Simulation summary

## AlSBr in C2/m
rev-vdW-DF2 results
total-energy difference E − E_P21/m: -9.80 meV/atom